Computed values

| Compound | Space group | Theory | Energy of formation [eV per atom] |
|---|---|---|---|
| BaGa₂O₄ (barium gallate) | P6₃22 | DFT (r2SCAN) | -2.42 |